Simulation summary

Q: What does PBEsol give for a Ru monomer on Ti(0001) (remark: the same calculation in r2SCAN+rVV10 missed its lab check on barriers; the program warned about an electronic state)?
A: The ΔE_hop, easy direction is 0.325 eV.

Q: What does PBE0-D3(BJ)/SMD//B3LYP-D4 give for Ge(OH)3-OSiH3 + F⁻(aq) (Ge–O cleavage, SiGe oxide cluster model) (3 additional explicit water molecules, 1 M etchant, associative mechanism) (remark: this method missed its lab check)?
A: The activation free energy at 25 °C (largest rise from the reactants or any earlier minimum) is 52.3 kJ/mol and the per-bond log10 TST rate (rate in s⁻¹) for 1 M etchant at T = 25 °C is 3.6.

Task: estimate the r2SCAN+rVV10 with HSE06 band edges result for an As-for-P substitution in InP.
Answer: stable dopant charge state q (the only one) 0.00 e

Task: estimate the optB88-vdW//r2SCAN+rVV10 result for the reaction Hf(NMe2)4 → C8H23HfN4* + H* (by C-H scission; Hf(NMe2)4 = tetrakis(dimethylamido)hafnium) at a full inhibitor layer of butylphosphonic acid (bound by BuPO3H2 → PC4H10O3* + ½ H2; 5.7 per nm²) on bare Ru(0001) (1.57 nm² cell) (remark: not checked against measurements; a surface atom is drawn up, over an unknown barrier; from a constrained structure, not a true saddle; its electronic state is in doubt; the reference layer relaxed to a lower form).
Answer: transition-state energy referenced to the reactants at infinite separation 7.64 eV, activation barrier from the adsorbed state 8.50 eV and ΔETS, inhibited minus uninhibited surface, each at its best site 10.37 eV

Task: estimate the rev-vdW-DF2 result for the surface reaction CH3C(CH3)NCCHN_ads → CH3C(CH2)NCCHN_ads + H_ads on CoAl(110), Al/Co termination (remark: this method missed its lab check).
Answer: activation barrier relative to the adsorbed reactant 0.87 eV

Q: What does r2SCAN+rVV10 give for a Mg atom (in C5H5Mg; bonded to 5 C, and to 3 O of the surface) of the adsorbed product of the step O-H* + MgCp2 → O-Mg(C5H5)* + CpH on hydroxylated α-Al2O3(0001) surface with 15.3 bridging OH groups per nm² (areal coverage of 0.73 per square nanometer) (remark: the product may have lower forms)?
A: The shortest Mg–C bond is 2.43 Å, the maximum Mg–C bond length is 2.45 Å, the distance from Mg to the nearest surface O atom is 1.88 Å, the longest Mg–O bond length to the surface is 2.03 Å and the vertical distance above the highest heavy atom of the adsorbate-free surface is 1.0 Å.

Task: estimate the a collision-limit estimate on r2SCAN-D4//PBE0-D3(BJ) with Lindemann falloff result for the gas-phase reaction Mo(acac)3 → Mo(acac)2 + acac (acac: acetylacetonate) (remark: not checked against measurements).
Answer: upper-limit log10 k (k in s⁻¹) at 300 °C with 100 Pa of N2 as bath gas -15.3

Q: What does r2SCAN on HSE06 geometries give for Al on Zr's site in monoclinic ZrO2 (space group P21/c) (charge +1, spin 1, about C1 symmetry, nucleus: Zr with 7 O at 2.03 to 2.28 Å, 2.28 Å from the atom with the most spin) (remark: a lower, rearranged state exists; the isotropic part lacks core polarization; in a test radical the isotropic part was over 25% off the all-electron value)?
A: The ⁹¹Zr anisotropic hyperfine coupling constant b (A∥ = a + 2b) is 0.55 MHz.

Task: estimate the r2SCAN+rVV10//rev-vdW-DF2 result for the surface reaction CH3I_ads → CH3_ads + I_ads on RhAl(110), Al/Rh termination (remark: not checked against measurements).
Answer: energy change of the surface reaction, each species adsorbed on its own -1.43 eV

Q: What does transition-state theory on rev-vdW-DF2//r2SCAN+rVV10 give for the reaction O-H* + Ru(tmm)(CO)3 → O-Ru(CO)3(tmm·H)* (Ru(tmm)(CO)3 = tricarbonyl(trimethylenemethane)ruthenium) at a full inhibitor layer of butylphosphonic acid (bound by BuPO3H2 + OH* → PC4H10O3* + H2O; 0.7 per nm²) on methyl-functionalized amorphous SiO2 (model of SiOCH) with 2.8 Si-CH3/nm² and 1.4 OH/nm² (supercell area 1.45 nm², p_gas = 10 Pa) (remark: not checked against measurements; one patch of a glass that a learned potential made; the slab may have a lower form; with estimated vibrations)?
A: The Arrhenius activation energy referenced to the adsorbed state at 250 °C is 1.42 eV, the log10 of the first-order rate constant for reaction of the adsorbed species, in s⁻¹, at 250 °C is -0.6, the log kb (base 10, backward reaction, s⁻¹) at 250 °C is 4.5 and the log10 of the forward rate per site in s⁻¹ at 250 °C, ignoring the reverse reaction is -10.1.

Q: What does HSE06 on r2SCAN geometries give for an O atom (bonded to 2 Ga and 1 Zn at 1.81 to 1.93 Å) in amorphous mixed oxide of indium, gallium and zinc in the atomic proportions 2:1:2 (quenched sample no. 3, free of defects) (remark: such values missed their lab check; a learned potential made the glass)?
A: The C_Q (e²qQ/h) of ¹⁷O is 4.57 MHz.

Q: What does HSE06+rVV10 on r2SCAN+rVV10 geometries give for one niobium atom on free-standing monolayer 1H-MoS2 with a vacancy of one molybdenum and three of its sulfur neighbours (cut from the upper face) (remark: the same calculation in r2SCAN+rVV10 missed its lab check)?
A: The binding energy at the global-minimum site with respect to the free atom, positive if bound is 8.73 eV, the transition-state energy relative to the isolated atom, for passage through the sheet is -7.11 eV, the lowest-energy-site energy with respect to an adatom on the pristine monolayer is -6.04 eV and the transition-state energy of through-layer migration, adatom on the pristine layer as reference is -4.42 eV.